Computed values

Crystal, Symmetry, Method, Bulk modulus [GPa]
ZrTeHBr, R3m, rVV10, 39
silver copper antimonide (AgCuSb), F-43m, PET-OMAD-S (machine-learned potential), 86
Cu2GeSTe2, Imm2, PET-OMat-S (machine-learned potential), 55
strontium hafnium selenide (SrHfSe3), P-1, PBEsol, 35
CsGaSe2, C2, PBEsol, 12
PdTeO4, C2/c, PBEsol, 33
Hf3CuZn2 intermetallic, P4/mmm, PBEsol, 131
Nb2MoS5Se, Cm, rVV10, 52
Hf3VCN3, Pmmm, PBEsol, 296
TiNiSi, P4/nmm, MACE-MPA-0 (machine-learned potential), 161
ordered Nb0.25Ta0.75, P4/mmm, PET-OMAD-S (machine-learned potential), 168
Pt2AuAl intermetallic, P4/mmm, HSE12, 215
Ag2B2SSe3, C2, PBEsol, 85
indium gallium aluminum antimonide (In3Ga3AlSb7), R3m, PET-MAD-S 1.6 (machine-learned potential), 45
rubidium thallium lead chloride (RbTlPb2Cl6), R3, PBEsol, 22
TiV2S4Se2, P-3m1, rVV10, 38
Hf5AlC2, P-6m2, PBEsol, 142
ordered Cd0.2Zn0.8Te, Imm2, PET-OMAD-S (machine-learned potential), 46
Mo7Al, Cmmm, PET-OMat-S (machine-learned potential), 224
Ga2Al2N3P, Cmm2, PBEsol, 150
KBC, P-6m2, PBEsol, 126
ordered TaGe0.5Si1.5, Cm, MACE-MPA-0 (machine-learned potential), 166
TiRu2 intermetallic, Fd-3m, HSE06, 259
CsRb2AsF6, R3, CAM-B3LYP, 21